First-principles data

r²SCAN+U and HSE06 predicts that Cr2MgO4 [#63] has a static dielectric constant κ of 16. Measurements on Cr2MgO4 (spinel, Fd-3m) find a static permittivity of 10. DFT (r2SCAN) gives Ru2B3 [P63/mmc] a ∂P_a/∂T at constant strain at 300 K of 4.2 MPa/K, a compressive thermal stress along b per unit temperature rise in a fixed cell at 300 K of 4.2 MPa/K and a temperature derivative of thermal pressure in the c direction at 300 K of 5.0 MPa/K. DFT (r2SCAN) predicts that NbO-type WN has a phonon cutoff frequency of 819 1/cm, an average phonon wavenumber of 364 1/cm, a Debye temperature from the mean lattice vibrational frequency of 699 K, a widest phononic band gap of 141 1/cm, a phonon zero-point energy E_ZP of 67.8 meV atom⁻¹ and a c_V(298 K) of 0.189 kJ/(kg K). DFT (r2SCAN) predicts that PbBaNa2O4 [#121] has a Fröhlich coupling constant α for electrons of 2.54, an electron polaron binding energy E_p of 112 meV, an electron polaron mass of 0.85 m_e, a hole polaron coupling constant (Froehlich alpha) of 6.97 and an average LO phonon energy of 43 meV. r²SCAN+U gives WScO4 [#65] (for T = 300 K) a phonon thermal conductivity (κ_ph) of 21 W m-1 K-1, an isotopically pure κ_ph of 21 W m-1 K-1, a lattice thermal conductivity of a polycrystal with 100 nm grains of 13 W m-1 K-1, a phononic thermal diffusivity of 7.8 mm²/s, a constant-volume heat capacity of 2.66 MJ/(m³ K) and an anharmonic phonon linewidth as a percentage of phonon frequency (weighted by heat capacity) of 1.6. r²SCAN + spin-orbit coupling gives valence-band holes in BaSi6ON8 [#44] a Seebeck coefficient S at T = 300 K and doping concentration 1e+18 cm⁻³ of 665 uV/K, a Seebeck coefficient S at T = 300 K and doping concentration 1e+19 cm⁻³ of 468 uV/K, a Seebeck coefficient S at T = 300 K and doping concentration 1e+20 cm⁻³ of 283 uV/K and a Seebeck coefficient S at T = 300 K and doping concentration 1e+21 cm⁻³ of 152 uV/K. DFT (r2SCAN) gives RhZnF5 [#15] a Fröhlich coupling constant α for electrons of 4.50, an electron polaron binding energy E_p of 168 meV and an average LO phonon energy of 34 meV. r²SCAN+rVV10 predicts that BaSrMnSe3 [Pnma] has a phonon cutoff frequency of 236 1/cm, an average phonon wavenumber of 123 1/cm, a Debye temperature from the mean lattice vibrational frequency of 236 K, a widest phononic band gap of 9 1/cm, a phonon zero-point energy E_ZP of 22.9 meV atom⁻¹ and a c_V(298 K) of 0.280 kJ/(kg K).